Q: What does r²SCAN give for an O atom (bonded to 2 In and 1 Ga; 3.40 Å from the defect) at an O vacancy holding one H (charge +1; as H on metal; the missing O was bonded to 3 In and 1 Zn; nearest metals Zn at 1.8 Å, In at 2.1 Å, In at 2.4 Å, In at 2.5 Å and Ga at 3.6 Å) in a-InGaZnO<sub>4</sub> (remark: not checked against measurements; a learned potential made the glass; without the cell's charged background, about 0.2 eV higher per unit of positive charge; with the core hole its sign may differ)?
A: The O 1s BE shift (initial state only) vs. mean O BE of the defect-free film is 0.01 eV and the ΔE<sub>B</sub>(O 1s, initial state) with respect to the same site in the defect-free cell is 0.17 eV.

Task: estimate the r²SCAN result for an O atom (bonded to 2 In and 1 Ga; 3.85 Å from the defect) at an O vacancy (charge 0; the missing O was bonded to 1 In, 1 Ga and 2 Zn; nearest metals Ga at 1.7 Å, Zn at 1.9 Å, Zn at 2.0 Å, In at 2.9 Å and Ga at 3.2 Å) in amorphous In-Ga-Zn oxide (In:Ga:Zn = 4:2:3) (remark: not checked against measurements; a learned potential made the glass; with the core hole its sign may differ).
Answer: O 1s BE shift (initial state only) vs. mean O BE of the defect-free film 0.20 eV and ΔE<sub>B</sub>(O 1s, initial state) with respect to the same site in the defect-free cell 0.17 eV

Q: What does r²SCAN give for an O atom (bonded to 2 In and 1 Ga; to 3 In and 1 Ga without the defect; 2.64 Å from the defect) at interstitial H (charge -1; as H on metal; nearest metals In at 1.9 Å, In at 2.0 Å, Ga at 2.8 Å, In at 3.0 Å and In at 3.1 Å) in In-Ga-Zn oxide (amorphous, 4:1:1 metal atomic ratio) (remark: not checked against measurements; a learned potential made the glass; usually not the lowest form at this charge; without the cell's charged background, about 0.2 eV higher per unit of positive charge; with the core hole its sign may differ)?
A: The O 1s BE shift (initial state only) vs. mean O BE of the defect-free film is -0.09 eV and the ΔE<sub>B</sub>(O 1s, initial state) with respect to the same site in the defect-free cell is -0.40 eV.